At the transition-state theory on r2SCAN+rVV10 level, the reaction [C11H19O2]* + Ru(EtCp)2 → EtCp* + [C11H19O2]Ru(EtCp)* (Ru(EtCp)2 = bis(ethylcyclopentadienyl)ruthenium) at a full inhibitor layer of 2,2,6,6-tetramethyl-3,5-heptanedione (enol) (bound by Hthd → C11H19O2* + ½ H2; 1.7 per nm²), less one molecule per cell, on bare TiN(100) surface (1.78 nm² supercell, gas pressure 10 Pa) (remark: not checked against measurements; from a constrained structure, not a true saddle; its electronic state is in doubt; the final products' energy is unknown; with estimated vibrations) shows a log10 of the net rate per site in s⁻¹, ignoring competing reactions (150 °C) of -51.7, a log10 of the net rate per site in s⁻¹, ignoring competing reactions (250 °C) of -41.1 and a log10 of the net rate per site in s⁻¹, ignoring competing reactions (350 °C) of -34.6.
According to r2SCAN+rVV10, the reaction Si-H* + RuO4 → Si-(RuO4·H)* on (110) face of silicon in which every outermost atom carries one hydrogen atom (supercell area of 1.25 nm²) has a length of the new H-O bond in the product of 0.97 Å and a length of the new O-Si bond in the product of 1.68 Å.
At the optB88-vdW//r2SCAN+rVV10 level, the reaction MoF5* + H2 → MoHF4* + HF on Cu2O(100) with a bridging-OH density of 5.6 nm⁻² (copper native-oxide model), holding the O-MoF5* left when MoF6 reacts with O-H* and releases HF (supercell area of 1.43 nm²) (remark: not checked against measurements; a lower path may exist; a spin crossing wasn't calculated; the precursor's own reaction is doubtful; the saddle covers only part of the step) shows an activation barrier (from the adsorbed state) of 1.28 eV and a transition-state energy (relative to the separated reactants) of 1.21 eV.
According to transition-state theory on optB88-vdW//r2SCAN+rVV10, the reaction O-H* + Ru(EtCp)(dmpd) → O-Ru(dmpd)* + EtCpH (Ru(EtCp)(dmpd) = (2,4-dimethylpentadienyl)(ethylcyclopentadienyl)ruthenium) on hydroxylated m-ZrO2(-111) surface (4.5 bridging OH/nm²) (1.33 nm² supercell, gas pressure 10 Pa) (remark: r2SCAN+rVV10 missed its lab check on sticking probabilities; crowded by its periodic images) has a log10 of the net rate per site in s⁻¹, ignoring competing reactions (150 °C) of -11.8, a log10 of the net rate per site in s⁻¹, ignoring competing reactions (250 °C) of -8.6, a log10 of the net rate per site in s⁻¹, ignoring competing reactions (350 °C) of -6.4 and a log10 of the net rate per site in s⁻¹, ignoring competing reactions (450 °C) of -4.9.
According to transition-state theory on r2SCAN+rVV10, the reaction [C4H9O3P]H* + HfCl4 → [C4H9O3P]HfCl3* + HCl at a full inhibitor layer of butylphosphonic acid (bound by BuPO3H2 + OH* → PC4H10O3* + H2O; 1.4 per nm²), less one molecule per cell, on native oxide of tungsten, modeled as amorphous WO3 with 4.1 OH per nm² (1.46 nm² supercell, gas pressure 10 Pa) (remark: not checked against measurements; one patch of a glass that a learned potential made; with estimated vibrations) has a log10 of the rate constant of desorption of the gaseous product in s⁻¹ (250 °C) of 12.8 and a log10 of the reaction probability per collision (250 °C) of 0.0.
At the r2SCAN+rVV10 level, the reaction O-H* + Ru(acac)2(CO)2 → O-Ru(acac)(CO)2* + Hacac (Ru(acac)2(CO)2 = bis(acetylacetonato)dicarbonylruthenium) at a full inhibitor layer of (dimethylamino)trimethylsilane (bound by SiMe3(NMe2) + H* → SiC3H9* + C2H7N; 0.7 per nm²) on methylated amorphous SiO2 (a model of SiOCH), with 2.8 Si-CH3 and 1.4 OH per nm² (1.45 nm² cell) (remark: not checked against measurements; from a constrained structure, not a true saddle; one patch of a glass that a learned potential made; the slab may have a lower form; the top may be a constrained point on the way into the layer) shows a transition-state energy (relative to the separated reactants) of 0.78 eV and a shift of the transition-state energy by the inhibitor (inhibited less uninhibited surface, each at its best site) of 0.48 eV.
At the transition-state theory on optB88-vdW//r2SCAN+rVV10 level, the reaction Hf(MeCp)2Me2 → C14H19Hf* + H* (by C-H scission; Hf(MeCp)2Me2 = dimethylbis(methylcyclopentadienyl)hafnium) at a full inhibitor layer of aniline (bound by aniline → C6H6N* + ½ H2; 2.7 per nm²) on bare W(110) (1.48 nm² cell, gas at 10 Pa) (remark: not checked against measurements; with estimated vibrations) shows a Arrhenius activation energy of the reaction from the adsorbed state (250 °C) of 1.16 eV, a log10 of the rate constant of the reaction from the adsorbed state in s⁻¹ (250 °C) of 0.2, a log10 of the reverse rate constant in s⁻¹ (250 °C) of 6.1 and a log10 of the reaction probability per collision (250 °C) of -9.3.
According to rev-vdW-DF2//r2SCAN+rVV10, the reaction Hf(NMe2)4 → C8H23HfN4* + H* (by C-H scission; Hf(NMe2)4 = tetrakis(dimethylamido)hafnium) at a full inhibitor layer of ethanol (bound by EtOH → C2H5O* + H*; 5.1 per nm²), less one molecule per cell, on bare TiSi2 (C54) (001) (supercell area of 1.57 nm²) (remark: not checked against measurements; a lower path may exist; the inhibitors move aside, over an unknown barrier; the slab has a lower form) has a transition-state energy (relative to the separated reactants) of 1.06 eV, an activation barrier (from the adsorbed state) of 1.78 eV and a shift of the transition-state energy by the inhibitor (inhibited less uninhibited surface, each at its best site) of 3.31 eV.